First-principles data

Compound  System  Method  Remark  Result
amorphous SiO2 with 4.1 OH groups per square nanometer  reaction O-H* + O-SiH2I* → (O)2SiH2* + HI (later ligand exchange; following O-H* + SiH2I2 → O-SiH2I* + HI; the grafted Si is bonded to one O of the surface), 1.45 nm² cell  HSE06-D3(BJ)//r2SCAN+rVV10  r2SCAN+rVV10 missed its lab check on barriers; one patch of a glass that a learned potential made  activation barrier 0.73 eV; reverse barrier (from the adsorbed products) 0.76 eV
β-Si3N4(0001) with 6.0 OH and 6.0 NH per nm²  reaction OH* + BuSH → SBu* + H2O (BuSH = butanethiol), 1.50 nm² cell  optB88-vdW//r2SCAN+rVV10  r2SCAN+rVV10 missed its lab check on barriers; the slab has a lower form  activation barrier (from the adsorbed state) 2.41 eV; transition-state energy (relative to the separated reactants) 1.70 eV
Si(100)-(2×1) with two H per dimer, one on each dimer atom  reaction MoO2Br2 → MoOBr2(H)* + O* (in which its Mo-O bond parts, with what it took from the surface in brackets), 1.18 nm² cell  r2SCAN+rVV10  this method missed its lab check on barriers  activation barrier (from the adsorbed state) 0.88 eV; transition-state energy (relative to the separated reactants) 0.41 eV; largest barrier from a minimum on the path itself 0.96 eV
Si0.5Ge0.5(100)-(2×1), with one H on each dimer atom  etch step (*Si)2(*SiH)Ge(OH) + H2O(g) + H2O(g) → (*Si)(*SiH)Ge(OH)2 + *SiH + H2O(g) (H2O breaking the Ge-Si back bond, with a second H2O as the proton's relay), at the Ge that starts bonded to O at 1.81, Si at 2.40, Si at 2.41 and Si at 2.46 Å, whose 2.41 Å bond breaks, 1.22 nm² cell  HSE06-D3(BJ)//r2SCAN+rVV10  r2SCAN+rVV10 missed its lab check on barriers; one random arrangement of the alloy  activation barrier (from the adsorbed state) 2.20 eV; transition-state energy (relative to the separated reactants) 1.30 eV; reverse barrier (from the adsorbed products) 1.31 eV